rev-vdW-DF2 predicts that the band of the rock of CH3 bonded to O (6 modes per cell) at the reacting site before the step O-Hf(OMe)3* + H2O → O-Hf(OH)(OMe)2* + MeOH (earlier: Hf(OMe)4 monomer binds at O-H and loses OMe as MeOH) on alpha-cristobalite SiO₂ (101) surface carrying 4.9 × 10¹⁴ single silanols/cm² (cell area 1.6 nm²) (remark: not checked against measurements) has an IR band intensity per simulation cell (electric field along the surface normal) of 5.3 km/mol.